Simulation summary

melt-quenched amorphous InGaZnO4 (quench rate 270 K/ps), Ga atom (bonded to 4 O; 3.94 Å from the defect) at interstitial H (charge -1; as H on metal; nearest metals In at 1.8 Å, Zn at 2.0 Å, Zn at 2.5 Å, Ga at 3.2 Å and Zn at 3.2 Å)
functional: DFT (r2SCAN)
remark: not checked against measurements; a learned potential made the glass; usually not the lowest form at this charge; includes a lasting rearrangement of the glass; without the cell's charged background, about 0.2 eV higher per unit of positive charge; with the core hole its sign may differ
initial-state Ga 1s core-level binding energy shift relative to the Ga average in the defect-free film: 0.16 eV
ΔE_B(Ga 1s, initial state) with respect to the same site in the defect-free cell: 0.00 eV